Computed values

Ti2AlN (P63/mmc), Li on Ti's site
functional: RPBE on r2SCAN geometries
remark: not checked against measurements
Li impurity formation energy, referenced to bulk Li and bulk Ti: 1.65 eV

bare β-Ga2O3(010), surface Ga atom (bonded to 5 O; 1.8 Å below the adsorbate-free surface's top heavy atom) beside reacted WF6 (split into F5W (on Ga and O) and F (on Ga)), coverage 0.73 per nm²
functional: r2SCAN on r2SCAN+rVV10 geometries
remark: the surface is metastable, as it has a lower form; other products may be lower
atoms-in-molecules (AIM) charge on Ga in the ground state: 1.96 e
final-state partial charge on Ga from Bader analysis, including the charge of the core hole: 2.35 e

GaAs, Fe in an interstitial position, charge +1, spin 3/2, about C3v symmetry, nucleus: Ga with 4 As at 2.45 to 2.47 Å, 4.75 Å from the atom with the most spin, mean of 3 alike
functional: HSE06
remark: the isotropic part lacks core polarization
principal value of A(⁶⁹Ga) closest to zero: 8.44 MHz
⁶⁹Ga principal hyperfine coupling constant (second largest in magnitude): 8.70 MHz
principal value of A(⁶⁹Ga) with the greatest magnitude: 10.8 MHz

Mo(PhEt)2 adsorbed on Mo(321) precovered with 7.8 H per nm², 1.67 nm² cell, PhEt: ethylbenzene
functional: rev-vdW-DF2
remark: an adsorbate's ring lies on the surface, and has nearly left its metal
shortest adsorbate-surface Mo-Mo bond length: 2.59 Å
closest C(ads)–Mo(surf) contact: 2.20 Å
largest C-C bond length inside the adsorbate: 1.54 Å
longest intra-adsorbate Mo-C bond length: 2.65 Å

amorphous multicomponent oxide with In, Ga and Zn cations in a mole ratio of 1:3:2, Ga atom (bonded to 5 O; 3.14 Å from the defect) at interstitial H (charge -1; as H on metal; nearest metals In at 1.8 Å, In at 2.3 Å, Ga at 2.4 Å, Ga at 2.7 Å and Ga at 3.1 Å)
functional: r2SCAN
remark: such values missed their lab check; a learned potential made the glass; usually not the lowest form at this charge; includes a lasting rearrangement of the glass
⁷¹Ga quadrupolar coupling constant C_Q: -22.2 MHz
electric-field-gradient (EFG) asymmetry η: 0.39

a-InGaZnO4 (6.9 OH/nm²), band of the W-F stretch of F bonded to W (the lower in wavenumber of 2 such; one mode per cell) at the reacting site after the step O-H* + O-WF5* → (O)2WF4* + HF (earlier: WF6 binds at O-H and loses F as HF), 1.2 nm² cell
functional: rev-vdW-DF2
remark: not checked against measurements; one small patch, and a learned potential made the glass; the product may have lower forms
IR intensity per cell with the field normal to the surface: 10 km/mol

Ti5Si3 (P6_3/mcm, no. 193), solute Be atoms, rich limits set by the pure elements or spontaneous vacancies, ignoring other compounds
functional: optB86b-vdW on r2SCAN geometries
remark: not checked against measurements
activation energy for interstitial diffusion at equilibrium under Ti-rich conditions, referenced to the most stable site: 2.13 eV
activation energy for interstitial diffusion at equilibrium under Si-rich conditions, referenced to the most stable site: 1.53 eV

Pca2₁ ZrO2 with Y on 6.25% and W on 3.12% of the cation sites, stress-free, one quasi-random Zr29Y2WO64 cell
functional: LDA
remark: not checked against measurements
VRH bulk modulus: 217 GPa
arithmetic mean of the Voigt and Reuss shear moduli: 106 GPa